DFT results

| Compound | Case | Theory | Remark | Mean NN distance d_NN of Ge [Å] | Magnitude of the Ge off-centring from the lattice site [Å] | Mean radius R_1 of the replaced atom's first coordination shell in the dopant-free host [Å] |
|---|---|---|---|---|---|---|
| heavily doped GaP (F-43m) with 3.12% substitution of Ga by Ge ([Ge] = 7.7×10²⁰ cm⁻³) | neutral dopant in a -43m configuration, repeated periodically, cell clamped at the dopant-free r2SCAN lattice | DFT-r2SCAN | not checked against measurements | 2.386 | 0.00 | 2.361 |